Computed values

We ran r²SCAN on Au5 Pd5 Sc2 [C2/m] and found that its Bader partial charge averaged over Sc sites is 1.71 e, its Bader partial charge averaged over Pd sites is -0.30 e and its Bader partial charge averaged over Au sites is -0.38 e.

We ran r²SCAN on B1 C1 Co2 Sc1 [Cmcm] and found that its real part of the dielectric function at 633 nm is 0.31 and its ε2 at 633 nm is 22.